Calculated properties

SrMn₃Ge₄O₁₂ (space group Im3̄); PBE+U; calculated gap between filled and empty bands at the mesh's k-points, which can be wider than the band gap (0 if under 0.1 eV) 0.64 eV
Tl2Mn2O3 (space group P43212); DFT-r2SCAN; calculated gap between filled and empty bands at the mesh's k-points, which can be wider than the band gap (0 if under 0.1 eV) 0.93 eV
Gd₃IrNi (space group C2/m); PBE+U; calculated gap between filled and empty bands at the mesh's k-points, which can be wider than the band gap (0 if under 0.1 eV) 0.00 eV
Mg4NiZnGe2 (space group P-3m1); DFT-PBE; calculated gap between filled and empty bands at the mesh's k-points, which can be wider than the band gap (0 if under 0.1 eV) 0.00 eV
Sr₃Cr₂InO₈ (space group Pmm2); DFT-r2SCAN; calculated gap between filled and empty bands at the mesh's k-points, which can be wider than the band gap (0 if under 0.1 eV) 0.00 eV
Cs₄Ni₃ZnF₁₂ (space group R3̄m); DFT-r2SCAN; calculated gap between filled and empty bands at the mesh's k-points, which can be wider than the band gap (0 if under 0.1 eV) 2.87 eV
Co3Ga3Al4 (space group Im-3m); DFT-PBE; calculated gap between filled and empty bands at the mesh's k-points, which can be wider than the band gap (0 if under 0.1 eV) 0.00 eV
Cd₄Cr₆O₁₃ (space group I4̄3m); PBE+U; calculated gap between filled and empty bands at the mesh's k-points, which can be wider than the band gap (0 if under 0.1 eV) 0.00 eV
SmMn₉Sn₄ (space group I4/mcm); DFT-PBE (remark: 4f levels left out); calculated gap between filled and empty bands at the mesh's k-points, which can be wider than the band gap (0 if under 0.1 eV) 0.00 eV
Fe₃Nb₄O₁₂F₂ (space group R3̄m); PBE+U; calculated gap between filled and empty bands at the mesh's k-points, which can be wider than the band gap (0 if under 0.1 eV) 1.95 eV
Co6CrO8 (space group P-1); DFT-r2SCAN; calculated gap between filled and empty bands at the mesh's k-points, which can be wider than the band gap (0 if under 0.1 eV) 0.00 eV
Dy₃Co₆Ga₂ (space group Im3̄m); DFT-PBE (remark: 4f levels left out); calculated gap between filled and empty bands at the mesh's k-points, which can be wider than the band gap (0 if under 0.1 eV) 0.00 eV
La3Ni5P (space group Imma); DFT-PBE; calculated gap between filled and empty bands at the mesh's k-points, which can be wider than the band gap (0 if under 0.1 eV) 0.00 eV
V₇TlO₁₂ (space group C2/m); PBE+U; calculated gap between filled and empty bands at the mesh's k-points, which can be wider than the band gap (0 if under 0.1 eV) 0.47 eV
TmMn₄C₄ (space group P4₂/nmc); DFT-PBE (remark: 4f levels left out); calculated gap between filled and empty bands at the mesh's k-points, which can be wider than the band gap (0 if under 0.1 eV) 0.00 eV
Mg₂MnFe₂O₅ (space group P1); DFT-r2SCAN; calculated gap between filled and empty bands at the mesh's k-points, which can be wider than the band gap (0 if under 0.1 eV) 1.09 eV
CrGe9O20 (space group C2/m); PBE+U; calculated gap between filled and empty bands at the mesh's k-points, which can be wider than the band gap (0 if under 0.1 eV) 0.62 eV
K3NiF5 (space group P4/mbm); DFT-r2SCAN; calculated gap between filled and empty bands at the mesh's k-points, which can be wider than the band gap (0 if under 0.1 eV) 1.07 eV
DyCoSi (space group Pnma); DFT-PBE (remark: 4f levels left out); calculated gap between filled and empty bands at the mesh's k-points, which can be wider than the band gap (0 if under 0.1 eV) 0.00 eV
RbCoAlF₆ (space group Imma); DFT-r2SCAN; calculated gap between filled and empty bands at the mesh's k-points, which can be wider than the band gap (0 if under 0.1 eV) 1.81 eV
Mn₅Rh₈C₄ (space group Amm2); DFT-PBE; calculated gap between filled and empty bands at the mesh's k-points, which can be wider than the band gap (0 if under 0.1 eV) 0.00 eV
NaPCrO₄ (space group R3̄); PBE+U; calculated gap between filled and empty bands at the mesh's k-points, which can be wider than the band gap (0 if under 0.1 eV) 0.16 eV
Ni₂CrP₂O₉ (space group Iba2); PBE+U; calculated gap between filled and empty bands at the mesh's k-points, which can be wider than the band gap (0 if under 0.1 eV) 0.81 eV
CoFeF₅ (space group P2₁/c); PBE+U; calculated gap between filled and empty bands at the mesh's k-points, which can be wider than the band gap (0 if under 0.1 eV) 2.59 eV